DFT results

When a substitutional palladium impurity (PdTa) in alpha-Ta (site fraction 1/32) is calculated with HSE06 (remark: doubtful), the density of states N(E) averaged over approximately E_F ± 0.4 eV is 0.979 states/eV per atom.